Calculated properties

Task: estimate the r2SCAN+rVV10 on rev-vdW-DF2 geometries result for an ordered monolayer of the carboxylic acid C11H5F17O2 (R-COOH → RCOO* + H*, R = 1H,1H,2H,2H-perfluorodecyl, H* on a surface anion) on unfunctionalized GaN(101̄0) (grafting density 2.03 molecules/nm², 1 per simulation cell) (remark: not checked against measurements).
Answer: monolayer formation energy per molecule from the uncoated substrate and the vapor (negative values favorable) -4.56 eV

Q: What does r2SCAN+rVV10 on rev-vdW-DF2 geometries give for an ordered monolayer of the carboxylic acid C7H5F9O2 (R-COOH → RCOO* + ½ H2, R = 1H,1H,2H,2H-perfluorohexyl) on (111) face of bare aluminum (grafting density 2.42 molecules/nm², 1 per simulation cell) (remark: not checked against measurements; a thicker slab binds a little more weakly)?
A: The monolayer formation energy per molecule from the uncoated substrate and the vapor (negative values favorable) is -2.28 eV.

Task: estimate the r2SCAN+rVV10 on rev-vdW-DF2 geometries result for an ordered monolayer of the phosphonic acid C11H23O3P (R-PO(OH)2 → RPO3H* + H*, R = undec-10-enyl, H* on a surface anion) on bare anatase TiO2(101) (3.45 molecules per nm², 2 per cell) (remark: not checked against measurements).
Answer: monolayer formation energy per molecule from the uncoated substrate and the vapor (negative values favorable) -3.13 eV

Q: What does rev-vdW-DF2 give for an ordered monolayer of the carboxylic acid C7H5F9O2 (R-COOH → RCOO* + H*, R = 1H,1H,2H,2H-perfluorohexyl, H* on a surface anion) on bare wurtzite ZnO(10-10) (2.98 molecules per nm², 1 per cell) (remark: not checked against measurements)?
A: The monolayer formation energy per molecule from the uncoated substrate and the vapor (negative values favorable) is -2.81 eV and the area-normalised energy of reaction between the uncoated substrate and the vapour (negative when exothermic) is -8.4 eV/nm².